r2SCAN+rVV10 gives Nb₄NiP [P4/mcc] a magnetic moment per atom of 0.00 μB per atom. r2SCAN predicts that CuFeLiS₄Sn [I4̄] has a magnetic moment per atom of 0.00 μB per atom. r2SCAN+U predicts that NaNi₂O₄ [Pmmn] (remark: the magnetic order is undecided) has a magnetic moment per atom of 0.00 μB per atom. HSE06+D3 predicts that AlAuGeTe₄ [I4̄] has a magnetic moment per atom of 0.00 μB per atom.